According to PBE, Ge6SSe5 [C2/m, monoclinic] has a mean distance from the Ge site to its 6 nearest neighbours of 2.814 Å.
According to PBEsol, CsRbGeBr3I3 [C2, monoclinic] has a mean distance from the Ge site to its 6 nearest neighbours of 2.625 Å.
According to rev-vdW-DF2, GeMoS2Se2 [Cm, monoclinic] has a mean distance from the Ge site to its 6 nearest neighbours of 2.667 Å.
At the PBEsol level, HfGeTi2O8 [P2, monoclinic] shows a mean distance from the Ge site to its 6 nearest neighbours of 1.913 Å.
At the PBEsol level, yavapaiite-type BaGeP2O8 [C2/m, monoclinic] shows a mean distance from the Ge site to its 6 nearest neighbours of 1.877 Å.
At the PBE level, HfZrGe2O8 [Pm, monoclinic] shows a mean distance from the Ge site to its 6 nearest neighbours of 1.956 Å.
At the PBEsol level, Ge3SiO8 [P2/m, monoclinic] shows a mean distance from the Ge site to its 6 nearest neighbours of 1.888 Å.